Calculated properties

Calculations on a Cl atom (bonded to Zr; one of 3 alike) of intact adsorbed ZrCl4 on fluorinated monoclinic HfO2(-111), with 18.3 F per nm² (coverage 0.76 per nm²) with r2SCAN ΔSCF on r2SCAN+rVV10 geometries (remark: not checked against measurements; the surface is metastable, as it has a lower form; partly dissociated, with a bond stretched by over 18%) yield a Cl 2p3/2 BE shift (reference: Cl attached to Zr in ZrCl4 vapor) of -1.35 eV, a Cl 2p3/2 CLS in the initial-state approximation, relative to Cl bonded to Zr in isolated ZrCl4 molecules of -0.40 eV and a final-state component ΔE_final of the Cl 2p3/2 shift from Cl bonded to Zr in ZrCl4 gas of -0.95 eV.